Simulation summary

| crystal | space group | case | method | result |
|---|---|---|---|---|
| tetragonal CoFeNi2 | P4mm | -2% [001] uniaxial strain | MACE-MPA-0 (machine-learned potential) | strain-induced change in total energy 2.083 meV atom⁻¹; uniaxial stress σ (positive in tension) -2.779 GPa |
| γ-titanium monohydride | P42/mmc | (001) plane strained biaxially by +1.5% | PET-OMAD-S (machine-learned potential) | strain-induced change in total energy 0.926 meV atom⁻¹; ⟨σ_∥⟩ (tension positive) 1.076 GPa |